{"compound": "tetragonal sodium tantalate", "space_group": "P4/mbm, #127", "system": "neutral hydrogen at an interstitial site, 30-atom cell, from the pure elements", "method": "LDA", "E_f [eV]": 2.73}
{"compound": "BaSb2O6", "space_group": "P-31m", "system": "neutral Sb vacancy, 27-atom cell, from the pure elements", "method": "SevenNet-0 (machine-learned potential)", "E_f [eV]": 12.29}
{"compound": "HfTi2CN2", "space_group": "P-3m1, #164", "system": "neutral vacant titanium site, 24-atom cell, from the pure elements", "method": "MACE-MPA-0 (machine-learned potential)", "E_f [eV]": 4.88}
{"compound": "Ga2Al3P3As2", "space_group": "Cm", "system": "neutral As-on-Al antisite (next to 4 P), 30-atom cell, from the pure elements", "method": "GGA-PBE", "E_f [eV]": 2.62}
{"compound": "Hf2GaSb3", "space_group": "P-4m2", "system": "neutral Sb vacancy (9-fold site), 24-atom cell, from the pure elements", "method": "GGA-PBEsol", "E_f [eV]": 3.10}
{"compound": "ordered Si0.5Ge2.5N4", "space_group": "Pm, #6", "system": "neutral vacant nitrogen site (site 4 of 8), 28-atom cell, from the pure elements", "method": "PET-OMat-S+D3(BJ) (machine-learned potential)", "E_f [eV]": 2.64}
{"compound": "platinum disulfide", "system": "neutral sulfur on the platinum site in a sheet, under +2% of biaxial strain in its plane, 36-atom cell, S-rich", "method": "GGA-PBEsol", "E_f [eV]": 1.37}
{"compound": "NbTaO5", "space_group": "Pmm2, #25", "system": "neutral fluorine at an interstitial site, 28-atom cell, from the pure elements", "method": "SevenNet-0 (machine-learned potential)", "E_f [eV]": -1.39}
{"compound": "cubic cadmium selenide", "space_group": "F-43m, #216", "system": "neutral vacant selenium site, 32-atom cell, Se-rich", "method": "MACE-MPA-0 (machine-learned potential)", "E_f [eV]": 2.81}
{"compound": "Mg2Li3", "space_group": "P-1, #2", "system": "neutral lithium on the magnesium site, 35-atom cell, Li-rich", "method": "GGA-PBEsol", "remark": "doubtful: it includes the strain energy of another functional's geometry", "E_f [eV]": -0.08}
{"compound": "CuPt-ordered Ga2AsSb", "space_group": "R3m", "system": "neutral Sb vacancy, 28-atom cell, from the pure elements", "method": "r²SCAN", "E_f [eV]": 2.75}
{"compound": "Hf2ZrTiS8", "space_group": "P2/m", "system": "neutral S vacancy (next to 2 Hf and 1 Ti), 24-atom cell, from the pure elements", "method": "PBE+D3(BJ)", "E_f [eV]": 3.66}
{"compound": "ordered Ge0.7Si0.3", "space_group": "Cm, #8", "system": "neutral germanium on the silicon site (site 2 of 3), 30-atom cell, Si-rich", "method": "LDA", "remark": "doubtful: it includes the strain energy of another functional's geometry", "E_f [eV]": -0.10}
{"compound": "rhombohedral bismuth ferrite", "space_group": "R3c, #161", "system": "neutral interstitial oxygen, 30-atom cell, from the pure elements", "method": "r²SCAN", "remark": "doubtful: it includes the strain energy of another functional's geometry", "E_f [eV]": 1.26}
{"compound": "tetragonal yttrium dicarbide", "system": "neutral vacant yttrium site, 24-atom cell, C-rich", "method": "rSCAN", "remark": "doubtful: it includes the strain energy of another functional's geometry", "E_f [eV]": 3.68}
{"compound": "ordered GaSe0.75S0.25", "space_group": "P3m1, #156", "system": "neutral gallium on the sulfur site, under -2.4% of biaxial strain in the (0001) plane, 32-atom cell, from the pure elements", "method": "SevenNet-0+D3(BJ) (machine-learned potential)", "E_f [eV]": 2.01}
{"compound": "perovskite potassium magnesium fluoride", "system": "neutral vacant potassium site, 40-atom cell, from the pure elements", "method": "PBE+D3(BJ)", "remark": "doubtful: it includes the strain energy of another functional's geometry", "E_f [eV]": 6.81}
{"compound": "LiC", "space_group": "Immm", "system": "neutral Li vacancy, 32-atom cell, Li-rich", "method": "rSCAN", "remark": "doubtful: it includes the strain energy of another functional's geometry", "E_f [eV]": 4.56}
{"compound": "Ge5C", "space_group": "P3m1, #156", "system": "neutral vacant carbon site, 24-atom cell, C-rich", "method": "PET-OMAD-S (machine-learned potential)", "E_f [eV]": -1.70}
{"compound": "In2Cu3ScO6", "space_group": "C2/m, #12", "system": "neutral vacant copper site (site 1 of 2), 36-atom cell, from the pure elements", "method": "r²SCAN", "remark": "doubtful: it includes the strain energy of another functional's geometry", "E_f [eV]": 1.36}
{"compound": "CuAu-ordered In0.5Al0.5As", "space_group": "P-4m2, #115", "system": "neutral vacant aluminum site, under -2.4% of biaxial strain in the (001) plane, 32-atom cell, from the pure elements", "method": "MACE-MPA-0 (machine-learned potential)", "E_f [eV]": 2.58}
{"compound": "Sc3In4GaBAl3N12", "space_group": "P3, #143", "system": "neutral vacant indium site (site 3 of 4), 24-atom cell, from the pure elements", "method": "LDA", "E_f [eV]": 6.66}
{"compound": "MgSc7", "space_group": "P-6m2", "system": "neutral Sc vacancy (site 3 of 3), 24-atom cell, Sc-rich", "method": "r²SCAN", "E_f [eV]": 1.97}
{"compound": "CuPt-ordered InGaAs2", "space_group": "R3m", "system": "neutral Ga-on-As antisite (next to 1 Ga and 3 In), 28-atom cell, from the pure elements", "method": "PET-OMat-S (machine-learned potential)", "E_f [eV]": 1.73}